DFT results

* aqueous equilibrium [Ni(H2O)6]²⁺ + C10H12N2O8⁴⁻ ⇌ [Ni(C10H12N2O8)(H2O)]²⁻ + 5 H2O, ligand, in any protonation state: ethylenediaminetetraacetate: ωB97M-V/SMD//B3LYP-D4 with 12 explicit outer waters (remark: this method missed its lab check; the method's mean absolute error on like measurements is 1.8 log units; a species may have a lower form) base-10 logarithm of the binding constant K at 25 °C 32.8, standard reaction Gibbs energy at 25 °C -187.4 kJ/mol